DFT results

When an In atom (neighbours O at 2.06, 2.12, 2.15, 2.29, 2.31 and 2.45 Å; nearest metal Zn at 2.93 Å; 3.43 Å from the defect) at interstitial H (charge +1; as a hydroxyl; nearest metals Zn at 2.5 Å, Ga at 2.6 Å, In at 2.6 Å, Zn at 2.9 Å and In at 3.1 Å) in a-InGaZnO$_{4}$ (cooling rate 270 K/ps) is calculated with HSE06 on r2SCAN geometries (remark: such values missed their lab check, which had only other elements; a learned potential made the glass), the C_Q (e²qQ/h) of ¹¹⁵In is 325 MHz and the η$_{Q}$ is 0.86.